Calculated properties

F segregated at the Σ5 (310)[001] symmetric tilt grain boundary in fcc Al, area per solute atom of 1.01 nm²
functional: r²SCAN
remark: only its sign was checked against measurements
change in Griffith work of interfacial separation per solute atom (Rice-Wang, negative if embrittling), solute kept at the site where cleavage finds it: -1.17 eV
ΔW_sep (solute at its as-cleaved surface site): -0.19 J/m2